Calculated properties

| Compound | Method | Remark | log10 of the forward rate constant in s⁻¹ at 200 °C | log10 of the forward rate constant in s⁻¹ at 300 °C | log10 of the forward rate constant in s⁻¹ at 400 °C | log₁₀(k_−1/s⁻¹), reverse step, per site with θ = 1 for each reacting adsorbate, T = 300 °C | log₁₀ of the surface reaction probability per collision from the gas phase at 300 °C |
|---|---|---|---|---|---|---|---|
| decomposition of adsorbed CH$_{3}$NH$_{2}$ to adsorbed CH$_{3}$NH and adsorbed H on the nitrogen-terminated (10$\bar{1}$1) face of ε-TaN | harmonic transition-state theory on r²SCAN+rVV10//rev-vdW-DF2 | the same calculation in rev-vdW-DF2 missed its lab check on barriers | 5.3 | 6.6 | 7.6 | -4.2 | 0.0 |